Simulation summary

Crystal & Symmetry & Theory & Result \\
\hline
MoNb$_{3}$CN$_{2}$ & No. 44 & PBEsol & density of states within about 0.2 eV of the Fermi level 0.383 states/eV per atom; shear modulus (Hill average) 170.1 GPa; Young's modulus (Hill average) 429.7 GPa; Poisson's ratio (Hill average) 0.263; longitudinal speed of sound in a polycrystal 7.899 km/s; transverse speed of sound in a polycrystal 4.479 km/s \\
PbSbTe3 & P21/m & rVV10 & density of states within about 0.2 eV of the Fermi level 0.618 states/eV per atom \\